DFT results

| Crystal | System | Functional | Remark | Result |
|---|---|---|---|---|
| bcc Mo(110) / bcc W(110) junction | the lowest in energy of 3 small samples, listed from the bottom up, strained by up to 0.3%, close-packed rows parallel, with about 50% of the atoms exchanged at random between the two interfacial planes | r2SCAN + Landauer transport | this method missed its lab check on sharp joins of pure metals; the mixing is imposed, and needn't be stable | resistance-area product 0.278 fΩ m²; electron reflection coefficient R (mean), bottom Mo side incidence 34.9 %; average electron reflection coefficient, incident from the top W 6.96 %; conductance per area from the Landauer formula 0.7513 ×10¹⁵ S/m² |
| asymmetric Σ9 (5 5 11)/(1 1 13) grain boundary in FCC Cu with tilt axis [1-10] | - | r2SCAN + Landauer transport | this method missed its lab check; may depend on the cell's size | resistance-area product 0.124 fΩ m²; mean electron reflection probability for incidence from the (5 5 11) grain 12.9 %; mean electron reflection probability for incidence from the (1 1 13) grain 11.6 %; conductance per area from the Landauer formula 0.9850 ×10¹⁵ S/m² |
| Cu(111)/Ir(111) interface between fcc Cu and fcc Ir | bottom layer named first, 16:13 surface-cell coincidence, residual strain ≤ 1.6%, close-packed rows at 14° to those of the preceding crystal | r2SCAN + Landauer transport | this method missed its lab check; an idealized interface | resistance-area product 0.579 fΩ m²; electron reflection coefficient R (mean), bottom Cu side incidence 31.0 %; average electron reflection coefficient, incident from the top Ir 58.2 %; conductance per area from the Landauer formula 0.7706 ×10¹⁵ S/m² |
| Σ9 (111)/(-1-15)[1-10] asymmetric tilt grain boundary in bcc Ta | - | PBEsol + Landauer transport | the same calculation in r2SCAN missed its lab check; may depend on the cell's size | resistance-area product 1.01 fΩ m²; mean electron reflection probability for incidence from the (111) grain 64.0 %; mean electron reflection probability for incidence from the (-1-15) grain 64.9 %; conductance per area from the Landauer formula 0.6355 ×10¹⁵ S/m² |
| Σ9 (7 7 10)/(-1 -1 14)[1-10] asymmetric tilt grain boundary in bcc W | - | LAK + Landauer transport | the same calculation in r2SCAN missed its lab check | resistance-area product 2.03 fΩ m²; mean electron reflection probability for incidence from the (7 7 10) grain 59.3 %; mean electron reflection probability for incidence from the (-1 -1 14) grain 61.8 %; conductance per area from the Landauer formula 0.2981 ×10¹⁵ S/m² |
| junction of (111)-oriented fcc copper with (11-20)-oriented P-3m1-phase Pt₂Al₃ | bottom layer named first, 20:3 surface-cell coincidence, residual strain ≤ 1.1%, close-packed rows at 14° to those of the preceding crystal | LAK + Landauer transport | the same calculation in r2SCAN missed its lab check on sharp joins of pure metals; an idealized interface | resistance-area product 0.769 fΩ m²; electron reflection coefficient R (mean), bottom Cu side incidence 59.7 %; R̄ for electrons incident from the upper Pt₂Al₃ 9.32 %; conductance per area from the Landauer formula 0.4482 ×10¹⁵ S/m² |
| the Σ57 (445)[1-10] symmetric tilt grain boundary in CsCl-type RhAl | - | PBEsol + Landauer transport | the same calculation in r2SCAN missed its lab check on pure metals' clean boundaries; a lower structure may exist | resistance-area product 2.79 fΩ m²; mean electron reflectance 54.5 %; conductance per area from the Landauer formula 0.1954 ×10¹⁵ S/m² |
| the Σ11 (332)[1-10] symmetric tilt grain boundary in CsCl-type NiAl | - | LAK + Landauer transport | the same calculation in r2SCAN missed its lab check on pure metals' clean boundaries | resistance-area product 0.830 fΩ m²; mean electron reflectance 47.0 %; conductance per area from the Landauer formula 0.5664 ×10¹⁵ S/m² |
| interface joining the (111) face of fcc gold to the (0001) face of hcp ruthenium | bottom layer named first, 13:16 surface-cell coincidence, residual strain ≤ 1.4%, close-packed rows at 14° to those of the preceding crystal | r2SCAN + Landauer transport | this method missed its lab check; an idealized interface | resistance-area product 1.36 fΩ m²; electron reflection coefficient R (mean), bottom Au side incidence 47.7 %; average electron reflection coefficient, incident from the top Ru 73.8 %; conductance per area from the Landauer formula 0.4463 ×10¹⁵ S/m² |
| (110) twin in C54-TiSi₂ | with c the longest axis and a the shortest | PBEsol + Landauer transport | the same calculation in r2SCAN missed its lab check on pure metals' clean boundaries; a lower structure may exist | resistance-area product 1.80 fΩ m²; mean electron reflectance 54.0 %; conductance per area from the Landauer formula 0.3008 ×10¹⁵ S/m² |
| a fault with a vector of about [0 -0.5 0.33], which began as the Mo-rich antiphase boundary on (0 0 1) with displacement vector 1/3[0 0 1] in C11b MoSi2 | - | LAK + Landauer transport | the same calculation in r2SCAN missed its lab check on pure metals' clean boundaries; it slid to another displacement vector as it relaxed; sensitive to the cell, as the crystal has few channels | resistance-area product 23.9 fΩ m²; mean electron reflectance 71.1 %; conductance per area from the Landauer formula 0.02979 ×10¹⁵ S/m² |
| the Σ17 (410)[001] symmetric tilt grain boundary in rock-salt TaC | - | LAK + Landauer transport | the same calculation in r2SCAN missed its lab check on pure metals' clean boundaries | resistance-area product 4.04 fΩ m²; mean electron reflectance 80.1 %; conductance per area from the Landauer formula 0.1982 ×10¹⁵ S/m² |
| 113-degree asymmetric boundary joining the (-1 0 2) and (0 2 -1) faces of two MnP-type NiSi grains | - | LAK + Landauer transport | the same calculation in r2SCAN missed its lab check on pure metals' clean boundaries | resistance-area product 2.21 fΩ m²; mean electron reflection probability for incidence from the (-1 0 2) grain 56.1 %; mean electron reflection probability for incidence from the (0 2 -1) grain 54.8 %; conductance per area from the Landauer formula 0.2505 ×10¹⁵ S/m² |
| melt-quenched Ta₂N film of about 10 Å thickness between two fcc Cu(111) crystals | mean of 3 small samples, listed from the bottom up, close-packed rows parallel, the two leads twinned | r2SCAN + Landauer transport | this method missed its lab check on sharp joins of pure metals; a learned potential made the glass | resistance-area product 2.77 fΩ m² |
| CsCl-structured RuAl(110) on both sides of 3.2 Cl atoms per square nanometre | sequence from the lowest layer up, close-packed atomic rows parallel to each other | PBEsol + Landauer transport | the same calculation in r2SCAN missed its lab check on sharp joins of pure metals; an idealized interface | resistance-area product 0.757 fΩ m²; mean electron reflectance 50.8 %; conductance per area from the Landauer formula 0.6711 ×10¹⁵ S/m² |
| Σ5 (310)[001] symmetric tilt grain boundary in bcc V | - | LDA + Landauer transport | the same calculation in r2SCAN missed its lab check; its magnetic state is unsure; may not be converged | resistance-area product 0.509 fΩ m²; mean electron reflectance 53.2 %; conductance per area from the Landauer formula 1.046 ×10¹⁵ S/m² |
| the asymmetric 52.2° grain boundary (3 -4 0)/(2 -11 10) (Σ75) in L12 Al3Sc | - | r2SCAN + Landauer transport | this method missed its lab check on pure metals' clean boundaries | resistance-area product 1.95 fΩ m²; mean electron reflection probability for incidence from the (3 -4 0) grain 52.9 %; mean electron reflection probability for incidence from the (2 -11 10) grain 52.7 %; conductance per area from the Landauer formula 0.2704 ×10¹⁵ S/m² |
| the fcc Cu(111) / 4 atomic planes of hcp Ti(0001) / hcp Ru(0001) junction | listed from the bottom up, matched at 19:13:16 surface cells, strained by up to 2.4%, each crystal's close-packed rows turned from the last one's by 10° then 14° | r2SCAN + Landauer transport | this method missed its lab check on sharp joins of pure metals; an idealized interface | resistance-area product 4.10 fΩ m²; electron reflection coefficient R (mean), bottom Cu side incidence 81.6 %; average electron reflection coefficient, incident from the top Ru 87.6 %; conductance per area from the Landauer formula 0.2061 ×10¹⁵ S/m² |
| two CsCl-type RhAl(110) crystals separated by 7 atomic planes of rock-salt TiN(111) with N termination | layers given from bottom to top, coincidence supercell of 6:10:6 surface cells, strain ≤ 1.7%, close-packed directions rotated by 19° then 19° from one crystal to the next | r2SCAN + Landauer transport | this method missed its lab check on sharp joins of pure metals; an idealized interface | resistance-area product 5.57 fΩ m²; mean electron reflectance 69.3 %; conductance per area from the Landauer formula 0.1245 ×10¹⁵ S/m² |
| junction of (111)-oriented fcc copper with (010)-oriented C2/m-phase Al₈Mo₃ | bottom layer named first, 16:1 surface-cell coincidence, residual strain ≤ 2.9%, close-packed rows at 1° to those of the preceding crystal | r2SCAN + Landauer transport | this method missed its lab check on sharp joins of pure metals; an idealized interface; sensitive to the cell, as the crystal has few channels; it has moments that may be an artifact | resistance-area product 28.4 fΩ m²; electron reflection coefficient R (mean), bottom Cu side incidence 97.8 %; R̄ for electrons incident from the upper Al₈Mo₃ 39.8 %; conductance per area from the Landauer formula 0.02422 ×10¹⁵ S/m² |
| Σ11 (113)[1-10] symmetric tilt grain boundary in rock-salt ZrN | - | r2SCAN + Landauer transport | this method missed its lab check on pure metals' clean boundaries; may not be converged | resistance-area product 4.95 fΩ m²; mean electron reflectance 84.6 %; conductance per area from the Landauer formula 0.1710 ×10¹⁵ S/m² |
| Σ13 [001](510) symmetrical tilt grain boundary in fcc iridium | - | r2SCAN + Landauer transport | this method missed its lab check; may not be converged | resistance-area product 0.552 fΩ m²; mean electron reflectance 52.9 %; conductance per area from the Landauer formula 0.9571 ×10¹⁵ S/m² |
| MnP-type NiSi(010) / CsCl-type NiAl(110) junction | bottom layer named first, 3:8 surface-cell coincidence, residual strain ≤ 2.8%, close-packed rows at 6° to those of the preceding crystal | LAK + Landauer transport | the same calculation in r2SCAN missed its lab check on sharp joins of pure metals; an idealized interface; a lower structure may exist | resistance-area product 1.36 fΩ m²; mean electron reflection coefficient for incidence from the bottom NiSi layer 38.5 %; R̄ for electrons incident from the upper NiAl 64.1 %; conductance per area from the Landauer formula 0.3762 ×10¹⁵ S/m² |
| 43° asymmetric boundary in hcp ruthenium where an (-6 4 2 11) plane meets an (3 -2 -1 -1) plane | - | LAK + Landauer transport | the same calculation in r2SCAN missed its lab check | resistance-area product 0.823 fΩ m²; mean electron reflection probability for incidence from the (-6 4 2 11) grain 60.2 %; mean electron reflection probability for incidence from the (3 -2 -1 -1) grain 54.2 %; conductance per area from the Landauer formula 0.6951 ×10¹⁵ S/m² |